First-principles data

- HfO2 (space group Pca21), Al on Hf's site next to Ta on Hf's site: DFT-HSE06 (remark: some electrons of Al_Hf–Ta_Hf(-6) may be the host's own; Al_Hf–Ta_Hf(-6) may not be converged) metastable (6−/7−) transition level above the valence band 6.06 eV, metastable (6−/7−) transition level below the conduction band 0.02 eV
- Mg2TaN3 (space group C2/m), C_N center, Wyckoff position 4i (0.23, 0, 0.74): DFT-HSE06 (remark: further charges may be stable) acceptor ionization energy (0/−) 0.28 eV, (0/−) acceptor level below the conduction band 1.86 eV
- wurtzite aluminum nitride, Si_Al–V_N complex: DFT-HSE06 (remark: Si_Al–v_N(-4) may not be converged) pair binding energy (Fermi level at the conduction band minimum, positive means attraction) 2.68 eV
- Ta6CN2 (space group P-31m): DFT-r2SCAN minimum tantalum–carbon bond distance d_min 2.16 Å, minimum tantalum–nitrogen bond distance d_min 2.16 Å
- magnesium thioaluminate (space group R-3m), S_i center: r2SCAN+rVV10 with HSE06 band edges (remark: further charges may be stable) (0/2−) transition level above the valence band 1.88 eV, (0/2−) transition level below the conduction band 1.10 eV
- BiInSe2(01-12) surface (space group R3m), a half-occupied layer of In termination above Se, from the bulk band edges: r2SCAN+rVV10 electron affinity (EA) 3.82 eV
- Zn4SeS3 (space group P-43m), S on Se's site, in the growth that favours it most: r2SCAN with HSE06 band edges defect formation energy at the valence band maximum (q = 0) -0.05 eV
- Ba0.25Sr0.75Bi2Ta2O9 (space group I4/mmm), randomly mixed alloy: DFT-r2SCAN (remark: The cell didn't keep the structure that is given, since the atoms of one kind of site moved 0.44 Å together, so its values are those of a distorted form) alloy formation energy relative to the end members -18.5 meV/atom, Ω (regular solution model) -1.381 eV per shared site, mass per unit volume 8.71 g/cc, excess volume over the linear Vegard interpolation between end members 3.3 %
- LiMg2InSe4 (space group Pmn2_1): r2SCAN+rVV10 minimum lithium–selenium bond distance d_min 2.53 Å, minimum magnesium–selenium bond distance d_min 2.56 Å, minimum indium–selenium bond distance d_min 2.59 Å
- silicon (space group Fd-3m), diffusion of interstitial nitrogen, diamond-cubic, q = +1: DFT-HSE06 (remark: The lowest form's or the saddle's largest moves, in the smaller cell and then in HSE06, add up to over 0.8 Å, so HSE06's value is less sure) migration barrier height along [0 1 1] 1.44 eV
- Ta14AuS2(10-11) surface (space group R-3), a half-occupied layer of Ta termination above Au and, on the other side, a half-occupied layer of Ta termination above Ta and Ta: DFT-r2SCAN avg. surface energy γs 2.48 J m-2, mean direction-averaged surface stress (tensile positive) 2.9 N/m
- Pt2Te3 (space group R-3m), neutral Te vacancy, site 6c at 0 0 0.36, Te-rich: r2SCAN+rVV10 formation energy of the unrelaxed defect 2.33 eV, variation of the total magnetic moment 0.0 μB